DFT results

Compound	Symmetry	Case	Method	Remark	Electron effective mass m* [mₑ]	measured
hexagonal boron phosphide	P-6m2, no. 187	-	GFN1-xTB (tight binding)	doubtful	0.73	BP (zincblende, F-43m): electron mass = 0.67 m_e (300 K)
monoclinic Zn3MgSSe3	Pm, no. 6	+1% biaxial strain in the (001) plane	DFT (LDA)	-	0.12	-
Cd3HgS2Se2	Pmm2	-1.5% biaxial strain in the (100) plane	DFT-PBEsol	doubtful: the gap is so narrow that the bands may be inverted	0.04	-
trigonal HfSn2S6	P-3m1, no. 164	-3% biaxial strain in the (0001) plane	PBE+D3(BJ)	-	0.47	-
Gd2O2Te	I4/mmm	-	DFT-r2SCAN	-	2.89	-
α-NaS	P-62m	+1% biaxial strain in the (0001) plane	GLLB-SC	-	0.42	-
orthorhombic titanium orthosilicate	Cmmm, no. 65	-	DFT-PBEsol	-	0.82	-
Pb2ZrHfO6	Pmm2	+1% biaxial strain in the (001) plane	rSCAN	-	0.33	-
Sr2ScTaO6	P4/mmm	-	DFT-PBEsol	doubtful	0.43	-
cubic In4ZnMgO8	F-43m, no. 216	-	DFT-PBEsol	-	0.21	-
AlBAs2	Pmm2	-	optB86b-vdW	-	0.41	-
fluorite lead fluoride	-	at 2.5 GPa	DFT-PBEsol	-	0.68	-
tetragonal PbSiO4	I-4, no. 82	-	GLLB-SC	-	0.89	-
tetragonal ZnPbO2	P4mm, no. 99	-	mBJ	-	0.72	-
HgBr	I4/mmm	-1.6% uniaxial strain along [100]	DFT-r2SCAN	-	0.35	-
HfSSe	-	sheet, +1.5% biaxial strain in its plane	rSCAN	-	0.45	-
α-calcium fluoride	-	-	DFT-PBE	-	0.55	-
tetragonal BeLiAs	P4/nmm, no. 129	-1% uniaxial strain along [100]	GLLB-SC	-	0.32	-
tetragonal Hf2SrBaO6	P4/mmm, no. 123	+2% uniaxial strain along [110]	DFT-PBE	doubtful: the cells may differ in a second way, such as a distortion that only some of them made, so their differences needn't come from the stated change	0.50	-
indium monosulfide	-	2D form, +3.2% uniaxial strain in its plane, at right angles to a shortest lattice vector	DFT (LDA)	-	0.22	-
wurtzite beryllium sulfide	-	-	DFT (LDA)	-	0.41	-
Ga3Al2P5	R3m	on the lattice of Ga3Al2As5	DFT-PBEsol	-	0.09	-
cubic double perovskite NbLuPb2O6	-	-	DFT-PBEsol	-	0.27	-
cubic lead zirconate	-	-	DFT (LDA)	-	0.27	-